Simulation summary

According to DLPNO-CCSD(T)/CBS//B3LYP-D4 plus ωB97M-V/SMD solvation, the aqueous cleavage of the Si-O bond of Si(OH)2-O in the ring Si(OH)2O(SiH2O) (a cluster model of strained SiO2) by F⁻ with NH4⁺ (with 3 extra water molecules treated explicitly, 1 mol L⁻¹ preassembled etchant, via an associative pathway) (remark: this method missed its lab check) has a G_rel of the reactant complex (RC) at 25 °C, with the infinitely separated reactants set to zero of 13.7 kJ mol⁻¹, a Gibbs free energy of the first transition state (Si-F bond formation) relative to the separated reactants at 25 °C of 25.3 kJ mol⁻¹, a Gibbs free energy of the intermediate (adduct) relative to the separated reactants at 25 °C of -33.5 kJ mol⁻¹, a ΔG_TS2 relative to the free reactants (Si-O breaking, T = 25 °C) of -27.7 kJ mol⁻¹ and a ΔG(separated reactants → product complex) at 25 °C of -81.2 kJ mol⁻¹.